* amorphous SiO2 with 4.1 OH/nm², reaction O-H* + CCTBA → O-Co2(CO)6(C6H10·H)* (CCTBA = dicobalt hexacarbonyl tert-butylacetylene), 1.45 nm² cell: rev-vdW-DF2//r²SCAN+rVV10 (remark: r2SCAN+rVV10 missed its lab check on barriers; one patch of a glass that a learned potential made; the adsorbed and transition states count from slightly different forms of the surface; the reference surface relaxed to a lower form; the slab has a lower form) activation barrier (from the adsorbed state) 1.36 eV
* bare amorphous InGaZnO4, etch step CH3F(g) → CH3 (on 1 O) + F (on 1 In and 1 Zn) (CH3F breaking its C-F bond), 1.16 nm² cell: HSE06-D3(BJ)//r²SCAN+rVV10 (remark: not checked against measurements; one patch of a glass that a learned potential made) activation barrier (from the adsorbed state) 2.00 eV, transition-state energy (relative to the separated reactants) 1.26 eV, reverse barrier 1.66 eV
* dimerized Si(100)-(2×1) surface saturated with one H atom per dimer atom, reaction Ge2H6 → GeH2(GeH3)* + H* (opening one of the surface's Si-Si bonds), 1.18 nm² cell: optB88-vdW//r²SCAN+rVV10 (remark: r2SCAN+rVV10 missed its lab check on barriers) activation barrier (from the adsorbed state) 2.13 eV, transition-state energy (relative to the separated reactants) 1.67 eV
* dimerized Ge(100)-(2×1) surface saturated with one H atom per dimer atom, reaction Ge-H* + Ge2H6 → Ge-GeH3* + GeH4, 1.28 nm² cell: ωB97M-V//r²SCAN+rVV10 (remark: r2SCAN+rVV10 missed its lab check on barriers; a lower path may exist) activation barrier (from the adsorbed state) 2.78 eV, transition-state energy (relative to the separated reactants) 2.27 eV
* bare monoclinic ZrO2(-111), reaction MoO2Cl2 → MoO2Cl* + Cl* (dissociative adsorption), 1.33 nm² cell: r²SCAN+rVV10 (remark: this method missed its lab check on barriers; no saddle was found; the barrier from the intact adsorbed state is unknown) activation barrier (from the start of the path) 0.00 eV
* bare Mo(110) surface, reaction Mo(PhEt)2 → C16H19Mo* + H* (by C-H scission; Mo(PhEt)2 = bis(ethylbenzene)molybdenum) at a full inhibitor layer of aniline (bound by aniline → C6H6N* + ½ H2; 2.6 per nm²), 1.54 nm² cell: rev-vdW-DF2//r²SCAN+rVV10 (remark: not checked against measurements; a spectator ligand has slipped on or left its metal; an unconfirmed saddle; the inhibitors move aside, over an unknown barrier) activation barrier (from the adsorbed state) 2.81 eV
* clean Si0.5Ge0.5(001)-(2×1) at the in-plane lattice constant of Si (−2.0% strain), reaction SiH3CH3(g) → SiH2CH3* + H* (dissociative adsorption; SiH2CH3 goes to the Si atom and H to the Ge atom) at the two atoms of one dimer (bare Si and bare Ge), 2.36 nm² cell: r²SCAN+rVV10 (remark: this method missed its lab check on barriers; one random arrangement of the alloy) activation barrier (from the adsorbed state) 0.52 eV, transition-state energy (relative to the separated reactants) 0.02 eV, reverse barrier 1.98 eV, overall barrier (largest rise from any state to a later one) 0.52 eV
* adsorbate-free rutile-type GeO2(110), etch step *Ge + *OH + HF(g) → *Ge-F + H2O(g) (HF turning OH into H2O; once the site has reacted with 1 HF), 1.07 nm² cell: HSE06-D3(BJ)//r²SCAN+rVV10 (remark: not checked against measurements; sensitive to the slab's thickness) activation barrier (from the adsorbed state) 0.13 eV, transition-state energy (relative to the separated reactants) -0.38 eV, reverse barrier (from the adsorbed products) 0.12 eV
* bare tetragonal W2N(001), of the β-Mo2N type, reaction SiMe3(NMe2) → SiMe3* + NMe2* (SiMe3(NMe2) = (dimethylamino)trimethylsilane), 1.46 nm² cell: rev-vdW-DF2//r²SCAN+rVV10 (remark: r2SCAN+rVV10 missed its lab check on barriers; a lower path may exist; a structure isn't fully relaxed; its electronic state is in doubt; the slab has a lower form) activation barrier (from the adsorbed state) 0.87 eV, transition-state energy (relative to the separated reactants) -0.56 eV
* H-terminated Si0.75Ge0.25(001)-(2×1) apart from the reaction site, pseudomorphically strained to Si (−1.0%), reaction Cl* + H* → HCl(g) (recombinative desorption) at the two atoms of one dimer (Si-Cl and Si-H), 2.36 nm² cell: rev-vdW-DF2//r²SCAN+rVV10 (remark: r2SCAN+rVV10 missed its lab check on barriers; one random arrangement of the alloy; the saddle may be that of another motion) activation barrier 2.54 eV, reverse barrier (from the adsorbed products) 0.01 eV, overall barrier (largest rise from any state to a later one, desorption included) 2.76 eV
* H-covered 4H-SiC(000-1) with bilayer steps, apart from the reacting sites, reaction SiH2Cl* + H* → SiH2* + HCl(g) (elimination from an adsorbed fragment; the group's Cl leaves with the other site's H, and its Si atom bonds to that site) at two neighbouring atoms of a step's edge (Si-SiH2Cl and Si-H), 2.62 nm² cell: ωB97M-V//r²SCAN+rVV10 with a CCSD(T) cluster correction (remark: not checked against measurements) activation barrier 2.96 eV, reverse barrier (from the adsorbed products) 0.72 eV
* amorphous hydrogenated silicon carbonitride (a-SiCN:H) containing 21 at.% hydrogen (Si46N32C26H28 model), reaction Si-H + NH3 → Si-NH2 + H2 of one molecule with one Si-H bond, at one 1.49 Å bond picked as typical, with the attacked Si bonded to 1 H, 1 N and 2 C, and the leaving H to 1 Si: r²SCAN on r²SCAN+rVV10 geometries (remark: barely checked against measurements; the glass is a bond-switching model; other bonds change too; this glass's gap and easiest reactions may be those of defects; probably about 0.2 eV too low, to judge by coupled cluster on molecules; the highest of 2 saddles; a higher saddle may lie on the way) activation barrier (from the molecule's lowest state beside the bond) 1.63 eV